First-principles data

Q: What does r²SCAN+rVV10 give for an isolated Ta adatom at the B-type step (triangular microfacet) on Ir(111) (remark: this method missed its lab check on barriers)?
A: The Schwoebel barrier for hopping over the step edge (descent saddle less terrace saddle) is 0.605 eV and the ES barrier for descent by exchange, E_saddle(step) − E_saddle(terrace) is -0.027 eV.